Calculated properties

Q: What does scalar-relativistic MP2 give for the nitrogen–nickel neutral-atom pair in isolation (lowest electronic state found, head-on collision, by centre-of-mass energy) (remark: not checked against measurements)?
A: The distance of closest approach (at 10 eV) is 1.076 Å, the distance of closest approach (at 30 eV) is 0.913 Å, the distance of closest approach (at 100 eV) is 0.708 Å, the distance of closest approach (at 300 eV) is 0.538 Å, the distance of closest approach (at 1000 eV) is 0.3647 Å and the distance of closest approach (at 3000 eV) is 0.2261 Å.

Q: What does DFT-HSE06 give for a substitutional Ca impurity at the Nb site in B-diniobium pentoxide (remark: this charge state isn't settled)?
A: The distance from the Ca atom to its nearest neighbour, O (charge -1) is 2.14 Å, the displacement of the Ca atom from the lattice site (charge -1) is 0.32 Å, the distance from the Ca atom to its nearest neighbour, O (charge -2) is 2.19 Å, the displacement of the Ca atom from the lattice site (charge -2) is 0.16 Å, the distance from the Ca atom to its nearest neighbour, O (charge -3) is 2.16 Å and the displacement of the Ca atom from the lattice site (charge -3) is 0.10 Å.

Task: estimate the r2SCAN molecular dynamics result for the recoil ejection of SiF from the surface of Si(111):H (1 H per top Si) + 0.9 HF/nm² (kick along the outward normal to the group SiF as a whole, which has 3 Si-Si bonds to the surface and whose Si lies 1.63 Å below the highest atom, 1.15 nm² cell at 0 K, one trajectory after a recoil of 9.024 eV).
Answer: rise of the SiF (at 121.26 fs) 3.50 Å

Task: estimate the r2SCAN+rVV10//rev-vdW-DF2 result for CH3OH* → CH3O* + H* on Ru(0001) (remark: the same calculation in rev-vdW-DF2 missed its lab check).
Answer: activation barrier from the adsorbed reactant 0.80 eV and energy of the transition state relative to the gas-phase reactant -0.11 eV

Task: estimate the LAK on r2SCAN geometries result for the metal with the most spin at an O vacancy (charge +1) in amorphous oxide with a metal composition of In:Ga:Zn = 2:3:1 (remark: not checked against measurements; a learned potential made the glass; the isotropic part lacks core polarization; such forms are almost never the stable ones; some sites may ionize in a larger cell).
Answer: isotropic ⁶⁹Ga hyperfine coupling (highest of 16 sites where that is Ga) 2835 MHz and scatter (1σ) of the isotropic ⁶⁹Ga hyperfine coupling (over 16 sites where that is Ga) 672 MHz

Q: What does r2SCAN+rVV10 give for an isolated slab with 8 metal-atom layers built from bulk ferroelectric Pca21 Hf0.5Zr0.5O2 in the (010) orientation (polar axis c, Hf and Zr in alternate planes, in-plane lattice relaxed, with areas as cut, bare) (remark: not checked against measurements; the k-mesh can miss a band edge)?
A: The ionisation energy (mean of both faces) is 7.44 eV, the electron affinity (mean of both faces) is 3.26 eV and the calculated band gap (counting any surface states) is 4.17 eV.

Q: What does r2SCAN-D4//PBE0-D3(BJ) give for the gas-phase reaction MoCl4(NCMe)2 → MoCl3(NCMe)2 + Cl (NCMe: acetonitrile) (remark: a ground state's spin is unsure)?
A: The bond dissociation enthalpy at 298 K is 300.6 kJ/mol.

Q: What does DFT-r2SCAN give for a Ga atom (bonded to 4 O; 3.19 Å from the defect) at an O vacancy (charge 0; the missing O was bonded to 1 In, 1 Ga and 1 Zn; nearest metals Ga at 1.8 Å, In at 2.1 Å, Zn at 2.4 Å, Ga at 2.8 Å and Ga at 3.2 Å) in amorphous InGaZnO4 (remark: not checked against measurements; a learned potential made the glass; it may ionize in a larger cell; with the core hole its sign may differ)?
A: The initial-state Ga 1s binding-energy shift (relative to its element's mean in the defect-free film) is 0.04 eV and the initial-state Ga 1s binding-energy shift (relative to the same atom without the defect) is 0.10 eV.

Task: estimate the r2SCAN+rVV10 result for polar orthorhombic (Pca21) HfO2 ((011) film at 0% biaxial strain, uniform polarization reversal with oxygen crossing the cation planes, through Pbcm) (remark: this method missed its lab check; real films switch at far lower fields).
Answer: intrinsic coercive field from the path's steepest slope (forward) 17.8 MV/cm and intrinsic coercive field from the path's steepest slope (backward) 17.7 MV/cm

Task: estimate the ωB97M(2)//PBE0-D3(BJ) result for the gas-phase reaction AuMe3(CO) → AuMe3 + CO (remark: this method missed its lab check).
Answer: bond dissociation enthalpy at 298 K 101.2 kJ/mol

Task: estimate the DFT-HSE06 result for a substitutional H impurity at the C site in zincblende carborundum (charge +1, H relaxed off the site, like an interstitial beside a vacancy) (remark: from a small supercell, whose images affect the defect strongly).
Answer: distance from H to Si (the 2 nearest Si among the neighbors of H and of its starting site) 1.64 Å, stretching force constant between H and Si (the 2 nearest Si among the neighbors of H and of its starting site) 1.6 eV/Å², distance from H to Si (the 3rd to 4th nearest Si among the neighbors of H and of its starting site) 2.63 Å and stretching force constant between H and Si (the 3rd to 4th nearest Si among the neighbors of H and of its starting site) 0.8 eV/Å²

Q: What does r2SCAN+rVV10 give for a surface N atom (bonded to 3 Al, and to Al of the adsorbate; level with the adsorbate-free surface's top heavy atom; one of 2 alike) beside reacted AlMe3 (split into C2H6Al (on Al and N) and CH3 (on Al)) on clean (10-10)-oriented AlN surface (coverage 1.08 per nm²) (remark: other products may be lower)?
A: The shortest bond length N-Al is 1.85 Å, the longest bond length N-Al is 1.89 Å and the bond length N-Al (to the adsorbate) is 1.92 Å.

Q: What does collision-limit rate theory on r2SCAN-D4//ωB97X-D3(BJ) give for gas-phase ligand exchange between NbF5 and BH3 to form NbHF4 and BH2F (remark: not checked against measurements; no saddle was found, and the real rate may be far lower)?
A: The log10 of an upper bound on the rate constant in cm³ molecule⁻¹ s⁻¹ (100 °C, high-pressure limit) is -11.2, the log10 of an upper bound on the rate constant in cm³ molecule⁻¹ s⁻¹ (200 °C, high-pressure limit) is -10.5, the log10 of an upper bound on the rate constant in cm³ molecule⁻¹ s⁻¹ (300 °C, high-pressure limit) is -10.1 and the log10 of an upper bound on the rate constant in cm³ molecule⁻¹ s⁻¹ (400 °C, high-pressure limit) is -9.8.

Task: estimate the DFT-HSE06 result for CuZr2 (space group I4/mmm, no. 139) (r2SCAN structure) (remark: the lattice has imaginary phonons at 295 K in one or more functionals).
Answer: ballistic conductance per area (across the (001) plane) 0.310 ×10¹⁵ S/m², ballistic conductance per area (across the (100) plane) 0.490 ×10¹⁵ S/m², ballistic conductance per area (across the (110) plane) 0.472 ×10¹⁵ S/m², ballistic conductance per area (across the (101) plane) 0.480 ×10¹⁵ S/m² and ballistic conductance per area (across the (111) plane) 0.471 ×10¹⁵ S/m²

Task: estimate the r2SCAN+rVV10//rev-vdW-DF2 result for the reaction CH3C(CH)CH2* → CH3C(C)CH2* + H* on Al-terminated RuAl(100) (remark: the same calculation in rev-vdW-DF2 missed its lab check).
Answer: activation barrier from the adsorbed reactant 1.17 eV

Task: estimate the ωB97M-V/C-PCM//B3LYP-D4 result for the aqueous oxidation of the Si-H bond of Si(SiH3)3-H (a cluster model of silicon) by H2O2 with HF (3 further explicit waters, etchant at 1 mol/L, its parts already together, one-step oxidation) (remark: this method missed its lab check; B3LYP-D4 and ωB97M-V disagree, so the saddle may be misplaced; probably too high, as this functional overestimates saddles with a long O-O bond).
Answer: Gibbs energy barrier at 25 °C (largest rise from the reactants or any minimum reached first) 168.7 kJ/mol and log10 of the Eyring rate per bond in s⁻¹ (25 °C, 1 mol/L of preassociated etchant) -16.8